Simulation summary

According to r²SCAN, a Zn atom (bonded to 4 O at 1.86 to 2.12 Å) in amorphous 4:2:3 indium-gallium-zinc oxide (defect-free, quenched sample 4) (remark: such values missed their lab check; a learned potential made the glass) has a C_Q(⁶⁷Zn) of -30.1 MHz and a quadrupolar asymmetry parameter ηQ of 0.79.
According to r²SCAN, a Zn atom (bonded to 4 O at 1.90 to 2.13 Å) in a-InGaZnO4 at a low density of 4.75 g/cm³ (defect-free, quenched sample 5) (remark: such values missed their lab check; a learned potential made the glass) has a C_Q(⁶⁷Zn) of 22.4 MHz and a quadrupolar asymmetry parameter ηQ of 0.65.
According to LAK on r²SCAN geometries, a Zn atom (bonded to 4 O; 3.01 Å from the defect) at interstitial H (charge +1; as a hydroxyl; nearest metals Zn at 2.5 Å, Zn at 2.6 Å, Zn at 2.6 Å, Zn at 2.7 Å and Zn at 2.7 Å) in a-InZnO (In:Zn = 1:1) (remark: such values missed their lab check; a learned potential made the glass; the structure isn't a minimum in HSE06; includes a lasting rearrangement of the glass) has a C_Q(⁶⁷Zn) of 11.1 MHz.
According to HSE06 on r²SCAN geometries, a Zn atom (bonded to 4 O; 3.19 Å from the defect) at interstitial H (charge -1; as a hydroxyl; nearest metals Ga at 2.5 Å, In at 2.5 Å, In at 2.6 Å, In at 2.7 Å and Zn at 2.8 Å) in amorphous 1:1:4 indium-gallium-zinc oxide (remark: such values missed their lab check; a learned potential made the glass; it may ionize in a larger cell; metals trap two of the electrons, and in HSE06 such forms are almost never as stable as charge +1; includes a lasting rearrangement of the glass) has a C_Q(⁶⁷Zn) of 25.1 MHz.
At the HSE06 on r²SCAN geometries level, a Zn atom (bonded to 4 O; 3.31 Å from the defect) at interstitial H (charge -1; as H on metal; nearest metals Zn at 1.7 Å, Zn at 1.7 Å, Zn at 2.9 Å, Ga at 3.0 Å and Zn at 3.3 Å) in amorphous 1:3:6 indium-gallium-zinc oxide (remark: such values missed their lab check; a learned potential made the glass; usually not the lowest form at this charge; includes a lasting rearrangement of the glass) shows a C_Q(⁶⁷Zn) of 27.7 MHz.
At the HSE06 on r²SCAN geometries level, a Zn atom (bonded to 4 O at 1.89 to 2.06 Å) in amorphous 3:1:2 indium-gallium-zinc oxide (defect-free, quenched sample 6) (remark: such values missed their lab check; a learned potential made the glass; the sign means little, as η is near 1) shows a C_Q(⁶⁷Zn) of -20.0 MHz.
According to HSE06 on r²SCAN geometries, a Zn atom (bonded to 4 O; 3.59 Å from the defect) at interstitial H (charge -1; as H on metal; nearest metals Zn at 1.7 Å, Zn at 1.8 Å, Zn at 2.7 Å, Zn at 3.1 Å and Zn at 3.2 Å) in amorphous 5:1:6 indium-gallium-zinc oxide (remark: such values missed their lab check; a learned potential made the glass; usually not the lowest form at this charge) has a C_Q(⁶⁷Zn) of 19.1 MHz.
At the HSE06 on r²SCAN geometries level, a Zn atom (with a share of the trapped electrons; neighbours O at 1.96, 1.99 and 2.48 Å; nearest metal Zn at 2.40 Å; 1.63 Å from the defect) at an O vacancy (charge 0; the missing O was bonded to 1 In, 1 Ga and 2 Zn; nearest metals Zn at 1.6 Å, Zn at 1.7 Å, In at 2.1 Å, Ga at 2.9 Å and Ga at 3.7 Å) in amorphous 1:1:2 indium-gallium-zinc oxide (remark: such values missed their lab check; a learned potential made the glass; includes a lasting rearrangement of the glass) shows a C_Q(⁶⁷Zn) of 38.1 MHz and a quadrupolar asymmetry parameter ηQ of 0.23.
At the r²SCAN level, a Zn atom (bonded to 4 O; 3.81 Å from the defect) at an O vacancy holding one H (charge +1; as H on metal; the missing O was bonded to 3 In and 1 Ga; nearest metals Ga at 1.8 Å, In at 2.2 Å, In at 2.3 Å, In at 2.3 Å and In at 3.4 Å) in amorphous 5:1:3 indium-gallium-zinc oxide (remark: such values missed their lab check; a learned potential made the glass; the sign means little, as η is near 1) shows a C_Q(⁶⁷Zn) of 12.7 MHz and a quadrupolar asymmetry parameter ηQ of 0.91.
According to HSE06 on r²SCAN geometries, a Zn atom (bonded to 4 O at 1.92 to 1.97 Å) in a-InZnO (In:Zn = 5:1) (defect-free, quenched sample 2) (remark: such values missed their lab check; a learned potential made the glass) has a C_Q(⁶⁷Zn) of -17.5 MHz.
According to LAK on r²SCAN geometries, a Zn atom (neighbours O at 1.94, 1.97, 2.03 and 2.15 Å; nearest metal Zn at 2.72 Å; 3.2 Å from the defect) at an O vacancy (charge +2; the missing O was bonded to 4 Zn; nearest metals Zn at 2.2 Å, Zn at 2.6 Å, Zn at 3.0 Å, Ga at 3.1 Å and Zn at 3.2 Å) in a-GaZnO (Ga:Zn = 1:2) (remark: such values missed their lab check; a learned potential made the glass) has a C_Q(⁶⁷Zn) of 18.9 MHz and a quadrupolar asymmetry parameter ηQ of 0.46.
At the LAK on r²SCAN geometries level, a Zn atom (bonded to 4 O; 2.57 Å from the defect) at an O vacancy holding two H (charge +2; as one H on metal and a hydroxyl; the missing O was bonded to 3 In; nearest metals In at 1.8 Å, In at 2.5 Å, In at 2.7 Å, Zn at 3.3 Å and In at 3.5 Å) in amorphous In-Ga-Zn oxide (In:Ga:Zn = 3:1:1) (remark: such values missed their lab check; a learned potential made the glass) shows a C_Q(⁶⁷Zn) of 20.7 MHz.